Simulation summary

With EAM (force field), we obtain for Mo5Al2 in R-3m a bulk modulus of 162 GPa.